Simulation summary

K4I3Cl (Cmmm, orthorhombic) by r²SCAN+rVV10 -> theoretical least direct gap 4.36 eV, theoretical band gap with spin-orbit coupling 4.10 eV